Calculated properties

Within RPBE//r2SCAN+rVV10, the etch step (*O)ZrF3 + HF(g) → *OH + ZrF4(g) (HF breaking the last Zr-O back bond; once the site has reacted with 2 HF; Zr in place of the reacting Si atom; the site also has a dative bond to *OH) on α-cristobalite SiO₂ cut along the (101) plane and hydroxylated to 4.9 Q³ Si–OH groups per nm² (computational cell spanning 1.63 nm² in the surface plane) (remark: not checked against measurements) is found to have an adsorption energy before reaction (negative if bound) of -0.31 eV, a reaction energy (from the separated reactants to the separated products) of -0.19 eV, a reaction energy (from the separated reactants to the separated products, at the best site found) of -0.23 eV, a reaction energy (from the separated reactants to the adsorbed products, before desorption) of -0.43 eV and a desorption energy of the gaseous product of 0.24 eV.
Within HSE06-D3(BJ)//r2SCAN+rVV10, the reaction N-H* + GeF4 → N-GeF3* + HF (first ligand exchange) on β-Si₃N₄(0001) functionalized with 6.0 NH₂ and 6.0 NH per square nanometer (calculated in a cell of 1.50 square nanometers) (remark: not checked against measurements) is found to have an adsorption energy before reaction (negative if bound) of -1.42 eV, a reaction energy (from the separated reactants to the separated products) of -0.49 eV, a reaction energy (from the separated reactants to the adsorbed products, before desorption) of -0.70 eV and a desorption energy of the gaseous product of 0.21 eV.